Calculated properties

reaction Mo(N(CH3)2)(NH2)* → Mo(N(CH3)2)(NH)* + H* on Mo/N-terminated β-Mo2N(001)
functional: harmonic transition-state theory on r2SCAN+rVV10//rev-vdW-DF2
remark: the same calculation in rev-vdW-DF2 missed its lab check on barriers
log10 k_fwd (s⁻¹) at 200 °C: 1.7
log10 k_fwd (s⁻¹) at 300 °C: 3.8
log10 k_fwd (s⁻¹) at 400 °C: 5.2
lg(k_rev/s⁻¹) at 300 °C, site-normalised, unit coverages: 1.3

the reaction N2H4* + O* → NH2NH* + OH* on Mo(111)
functional: harmonic transition-state theory on optB88-vdW//rev-vdW-DF2
remark: the same calculation in rev-vdW-DF2 missed its lab check on barriers
log10 of the forward reaction rate per site in s⁻¹ at unit coverages and 200 °C: 13.0
log10 of the forward reaction rate per site in s⁻¹ at unit coverages and 300 °C: 13.1
log10 of the forward reaction rate per site in s⁻¹ at unit coverages and 400 °C: 13.0
lg(k_rev/s⁻¹) at 300 °C, site-normalised, unit coverages: 7.7

dissociation of adsorbed HfCl2 into adsorbed HfCl and Cl on the Hf/N-terminated HfN(100) surface
functional: harmonic transition-state theory on rev-vdW-DF2
remark: this method missed its lab check on barriers
log10 k_fwd (s⁻¹) at 200 °C: -0.8
log10 k_fwd (s⁻¹) at 300 °C: 1.6
log10 k_fwd (s⁻¹) at 400 °C: 3.2

bond scission of adsorbed SiI2CH3 that gives CH3* and SiI2* on Si-terminated WSi2(112) with the tetragonal crystal structure
functional: harmonic transition-state theory on RPBE//rev-vdW-DF2
remark: only an estimate, as no saddle converged
log10 k_fwd (s⁻¹) at 200 °C: -0.7
log10 k_fwd (s⁻¹) at 300 °C: 1.6
log10 k_fwd (s⁻¹) at 400 °C: 3.2

reaction Ru(EtCp)* + H* → Ru* + EtCpH* on Ru(10-15), EtCpH: 1-ethylcyclopentadiene
functional: harmonic transition-state theory on RPBE//rev-vdW-DF2
remark: the saddle is only one stage's, and another may be higher; DFT didn't follow the whole path
log10 of the forward reaction rate per site in s⁻¹ at unit coverages and 200 °C: -4.5
log10 of the forward reaction rate per site in s⁻¹ at unit coverages and 300 °C: -1.3
log10 of the forward reaction rate per site in s⁻¹ at unit coverages and 400 °C: 1.0
lg(k_rev/s⁻¹) at 300 °C, site-normalised, unit coverages: 5.6

the reaction Cu(CH3N(CH3)CH2C(CH3)O)* → Cu* + CH3N(CH3)CH2C(CH3)O* on Al-terminated θ-CuAl2(001)
functional: harmonic transition-state theory on r2SCAN+rVV10//rev-vdW-DF2
remark: the same calculation in rev-vdW-DF2 missed its lab check on barriers; the saddle has no imaginary mode on a rigid slab
log10 k_fwd (s⁻¹) at 200 °C: 7.6
log10 k_fwd (s⁻¹) at 300 °C: 8.5
log10 k_fwd (s⁻¹) at 400 °C: 9.2

CH3CNHCH3(a) → CH3CNHCH2(a) + H(a) on the Rh(111) facet
functional: harmonic transition-state theory on RPBE//rev-vdW-DF2
log10 k_fwd (s⁻¹) at 200 °C: 3.4
log10 k_fwd (s⁻¹) at 300 °C: 5.0
log10 k_fwd (s⁻¹) at 400 °C: 6.2
lg(k_rev/s⁻¹) at 300 °C, site-normalised, unit coverages: 5.9

the reaction CoH(PF3)3* → CoH(PF3)2* + PF3* on Si-terminated CoSi2(111)
functional: harmonic transition-state theory on rev-vdW-DF2
remark: this method missed its lab check on barriers
log10 k_fwd (s⁻¹) at 200 °C: 5.2
log10 k_fwd (s⁻¹) at 300 °C: 6.7
log10 k_fwd (s⁻¹) at 400 °C: 7.8
lg(k_rev/s⁻¹) at 300 °C, site-normalised, unit coverages: -1.7

step W(CH3)* + H* ⟶ CH4* + W* on the W(110) slab
functional: harmonic transition-state theory on r2SCAN+rVV10//rev-vdW-DF2
remark: the same calculation in rev-vdW-DF2 missed its lab check on barriers; only an estimate, as no saddle converged
log10 of the forward reaction rate per site in s⁻¹ at unit coverages and 200 °C: 2.1
log10 of the forward reaction rate per site in s⁻¹ at unit coverages and 300 °C: 3.9
log10 of the forward reaction rate per site in s⁻¹ at unit coverages and 400 °C: 5.2
lg(k_rev/s⁻¹) at 300 °C, site-normalised, unit coverages: 9.5

the reaction Cu(Cp)* + O* → Cu* + cyclo[CH(O)CHCHCHCH]* on Cu(111)
functional: harmonic transition-state theory on rev-vdW-DF2
remark: this method missed its lab check on barriers; the saddle is only one stage's, and another may be higher; DFT didn't follow the whole path
log10 of the forward reaction rate per site in s⁻¹ at unit coverages and 200 °C: 1.9
log10 of the forward reaction rate per site in s⁻¹ at unit coverages and 300 °C: 3.8
log10 of the forward reaction rate per site in s⁻¹ at unit coverages and 400 °C: 5.1
lg(k_rev/s⁻¹) at 300 °C, site-normalised, unit coverages: 11.4

*CH3CH2CH2 → *CH3CH2CH + *H on Mo3Si(110) (Si-terminated)
functional: harmonic transition-state theory on r2SCAN+rVV10//rev-vdW-DF2
remark: the same calculation in rev-vdW-DF2 missed its lab check on barriers
log10 k_fwd (s⁻¹) at 200 °C: 3.9
log10 k_fwd (s⁻¹) at 300 °C: 5.5
log10 k_fwd (s⁻¹) at 400 °C: 6.7
lg(k_rev/s⁻¹) at 300 °C, site-normalised, unit coverages: 10.9

*CH2NH2 → *CH2 + *NH2 on the Al-terminated (100) facet of RuAl
functional: harmonic transition-state theory on optB88-vdW//rev-vdW-DF2
remark: the same calculation in rev-vdW-DF2 missed its lab check on barriers; a stray imaginary mode, so a lower structure may lie near
log10 k_fwd (s⁻¹) at 200 °C: 3.1
log10 k_fwd (s⁻¹) at 300 °C: 5.3
log10 k_fwd (s⁻¹) at 400 °C: 6.9
lg(k_rev/s⁻¹) at 300 °C, site-normalised, unit coverages: 1.9

surface reaction HCHO_ads → CH2_ads + O_ads on Ir(111) with 13.6 × 10¹⁴ cm⁻² of preadsorbed F, 1.03 nm² cell
functional: harmonic transition-state theory on optB88-vdW//rev-vdW-DF2
remark: the same calculation in rev-vdW-DF2 missed its lab check on clean surfaces' barriers; the barrier may be too high, as the path starts above the reactants' lowest state
log10 k_fwd (s⁻¹) at 200 °C: -4.0
log10 k_fwd (s⁻¹) at 300 °C: -1.1
log10 k_fwd (s⁻¹) at 400 °C: 0.9
lg(k_rev/s⁻¹) at 300 °C, site-normalised, unit coverages: 11.3

Langmuir–Hinshelwood step SiF* + H* → HF* + Si* on Si-terminated NbSi2(10-12)
functional: harmonic transition-state theory on rev-vdW-DF2
remark: this method missed its lab check on barriers
log10 of the forward reaction rate per site in s⁻¹ at unit coverages and 200 °C: -10.7
log10 of the forward reaction rate per site in s⁻¹ at unit coverages and 300 °C: -6.5
log10 of the forward reaction rate per site in s⁻¹ at unit coverages and 400 °C: -3.6
lg(k_rev/s⁻¹) at 300 °C, site-normalised, unit coverages: 8.2

the reaction Al(CH3O)(CH3)* → Al(CH3)* + CH3O* on Al-terminated Al3Ta(110)
functional: harmonic transition-state theory on optB88-vdW//rev-vdW-DF2
remark: the same calculation in rev-vdW-DF2 missed its lab check on barriers
log10 k_fwd (s⁻¹) at 200 °C: 4.0
log10 k_fwd (s⁻¹) at 300 °C: 5.4
log10 k_fwd (s⁻¹) at 400 °C: 6.4
lg(k_rev/s⁻¹) at 300 °C, site-normalised, unit coverages: 10.7

reaction MoCl4* + SiH3* → MoCl3* + SiH3Cl* on Si-terminated hexagonal MoSi2(10-11)
functional: harmonic transition-state theory on RPBE//rev-vdW-DF2
remark: the surface itself rearranges; a much lower path may exist; further bonds break past the saddle
log10 of the forward reaction rate per site in s⁻¹ at unit coverages and 200 °C: -4.2
log10 of the forward reaction rate per site in s⁻¹ at unit coverages and 300 °C: -1.4
log10 of the forward reaction rate per site in s⁻¹ at unit coverages and 400 °C: 0.7
lg(k_rev/s⁻¹) at 300 °C, site-normalised, unit coverages: -4.9